Calculated properties

Sc,Ta-codoped polar orthorhombic HfO2 (Pca2₁) with 3.12% Sc and 3.12% Ta on the cation sites (σ = 0, Hf30ScTaO64 SQS (one configuration), homogeneous P reversal through Pbcm, O anions traversing the metal planes) was studied in r2SCAN (remark: not checked against measurements), where its barrier height for polarization switching equals 179.9 meV per formula unit, its energy of the polarization-reversed state with respect to the starting state, for a fixed dopant arrangement equals -0.1 meV per formula unit and its P_s along c (ΔP/2) equals 69.5 μC/cm2. I abstraction from adsorbed SiI3OC(CH3)(CHC(CH3)(O)), giving SiI2OC(CH3)(CHC(CH3)(O))* + I*, on Co/Si-terminated CoSi(100) was studied in rev-vdW-DF2 (remark: not checked against measurements; a lower, chelated state may have been missed; an adsorbate has partly split), where its reaction energy with each species adsorbed separately equals -1.61 eV. Within r2SCAN+rVV10, acetic acid adsorbed on bare monoclinic HfO2(-111) (undissociated, 0.76 molecules/nm²) (remark: at best metastable, as a reacted form is lower in r2SCAN+rVV10) is found to have a net atoms-in-molecules (Bader) charge on the adsorbate of -0.13 e and a vacuum energy level shift on adsorption of -0.33 eV. Within ωB97X-D3(BJ), the formation of SiH2(CH2)(CH3) and H2O from SiH2(CH3)2 and OH via gas-phase abstraction is found to have an activation entropy ΔS‡ at 298 K and 1 bar for the doublet pathway from isolated reactants of -113.7 J/(mol K) and a ZPVE term in the enthalpy barrier for the doublet channel with respect to infinitely separated reactants of -6.1 kJ mol⁻¹. A neutral Ge atom on Si's site in H-covered Si(110) (periodic surface cell, 1.25 nm²) was studied in r2SCAN+rVV10, where its avg. Ge-host bond length (top atomic layer) equals 2.38 Å, its average Ge–host bond length for Ge in the second atomic layer equals 2.39 Å, its average Ge–host bond length for Ge in the third atomic layer equals 2.39 Å, its mean length of the Ge atom's bonds to the host (in the fourth atomic layer) equals 2.39 Å and its d_avg of the Ge–host bonds with Ge in atomic layer 6 equals 2.39 Å. Within harmonic transition-state theory on RPBE//rev-vdW-DF2, *CH3CCH2 → *CH2CCH2 + *H on the Ni/Si-terminated NiSi(111) facet is found to have a log10 of the forward rate constant in s⁻¹ at 200 °C of -3.0, a log10 of the forward rate constant in s⁻¹ at 300 °C of -0.2, a log10 of the forward rate constant in s⁻¹ at 400 °C of 1.8 and a log10 of the site-normalized backward rate constant in s⁻¹ at unit coverages, 300 °C of 2.4. An O atom (of a hydroxyl; neighbours Ga at 2.12 Å (which has 5 O), In at 2.23 Å (6 O), In at 2.27 Å (5 O); H at 0.964 Å; 0.96 Å from the defect) at interstitial H (charge +1; as a hydroxyl; nearest metals In at 2.6 Å, Ga at 2.6 Å, In at 3.0 Å, Ga at 3.0 Å and Zn at 3.5 Å) in a-InGaZnO4 (low density, 5.53 g/cc) was studied in LAK with a full core hole on r2SCAN geometries (remark: such values missed their lab check; a learned potential made the glass; includes a lasting rearrangement of the glass), where its O K-edge absorption onset shift relative to the same atom without the defect equals 1.49 eV and its O K-edge XANES centroid shift (same atom, with defect minus without) equals 0.59 eV. Within ωB97M-V//ωB97X-D3(BJ), the reaction Hf(NH3)⁺(g) → Hf⁺(g) + NH3(g) (remark: not checked against measurements; spin-contaminated; an atom's spin-orbit lowering may be too small) is found to have a 0 K dissociation energy of 1.79 eV. Within r2SCAN+rVV10, the reaction BuSH → SH* + C4H9* (BuSH = butanethiol) on Ru(0001), with a full layer of H in fcc hollows (1.01 nm² cell) is found to have a d_TS(C–S) of the bond cleaved in the reaction of 2.68 Å and a lower limit of the transition-state imaginary frequency of 99 cm⁻¹. Within PBE0-D3(BJ)//ωB97X-D3(BJ), the gas-phase ligand exchange SnCl4 + AlI3 → SnCl3I + AlClI2 (remark: not checked against measurements) is found to have a molar reaction enthalpy Δ_rH at T = 298 K of -31.7 kJ mol⁻¹. Within transition-state theory with Eckart tunneling on ωB97M-V//ωB97X-D3(BJ), the formation of ZnCl and SiH3Cl from ZnCl2 and SiH3 via gas-phase abstraction is found to have a log10 k_HPL at 100 °C (k in cm³/molecule/s) of -13.6, a log10 k_HPL at 200 °C (k in cm³/molecule/s) of -13.3, a log10 k_HPL at 300 °C (k in cm³/molecule/s) of -13.1 and a log10 k_HPL at 400 °C (k in cm³/molecule/s) of -12.9. Within r2SCAN+rVV10, the etch step (*O)Si(OH)3 + H2O(g) + NH3(g) → *OH + NH3(g) + Si(OH)4(g) (H2O breaking the last Si-O back bond, with NH3 as the proton's relay; once the site has reacted with 2 H2O) on α-cristobalite SiO2(101) slab terminated by 4.9 single Si–OH groups per nm² of surface (supercell cross-section 1.63 nm²) is found to have a pre-reaction highest occupied energy level of the slab with respect to vacuum of -8.26 eV, a lowest unoccupied level of the slab relative to the vacuum level before reaction of -1.62 eV, a slab HOMO energy vs. vacuum after reaction, with any gas-phase product removed of -8.18 eV and a vacuum-referenced energy of the slab's lowest unoccupied state after reaction and desorption of any volatile product of -1.50 eV. A Si dangling bond (backed by three Si, a centre of the Pb family) near the interface of interface model 4 of SiO2 on Si(001) (1.3 Å into the Si from interface 1, total charge 0, reaction: Si• + H2 → Si-H + H) was studied in r2SCAN (remark: one path at one site in one model; the released atom ends up bonded, not free; the same calculation in HSE06 missed its lab check), where its energy barrier from the initial state to the transition state equals 0.53 eV, its backward barrier equals 0.40 eV and its total-energy change from initial to final state equals 0.13 eV. Within scalar-relativistic Hartree-Fock, the Kr–Tl pair (neutral atoms, isolated) (lowest-energy electronic solution found, vs. two non-interacting atoms) (remark: not checked against measurements; lacks spin-orbit coupling, which matters here) is found to have an interaction energy at a separation of 1.1 Å of 172.4 eV, an interaction energy at a separation of 1.2 Å of 115.3 eV, an interaction energy at a separation of 1.3 Å of 78.74 eV, an interaction energy at a separation of 1.4 Å of 54.69 eV, an interaction energy at a separation of 1.5 Å of 38.46 eV and an interaction energy at a separation of 1.6 Å of 27.31 eV. Within PBEsol, the band of the wag of AsH2 bonded to Si (one mode per cell) at the reacting site after the step AsH3(g) → AsH2* + H* (at the two atoms of one dimer (bare Si and bare Ge)) on silicon (001) (clean, 2x1 reconstruction) (supercell cross-section 2.4 nm²) (remark: the product may have lower forms) is found to have a harmonic wavenumber of 566 cm⁻¹. Within r2SCAN+rVV10, the reaction La-O + HF → La-F + H-O of one molecule with one La-O bond in vitreous La2Si2O7 (one typical site with d(La–O) = 2.51 Å, CN(attacked La) = 7 O, CN(leaving O) = 1 Si + 2 La, angles at O = 97° and 136° to this bond) (remark: this method missed its lab check on reaction energies; a learned potential made the glass; other bonds change too; the search is unsure in glasses with a metal; the molecule falls apart with no barrier) is found to have a reaction energy relative to the gas-phase molecule and the pristine glass (negative = exothermic) of -0.87 eV.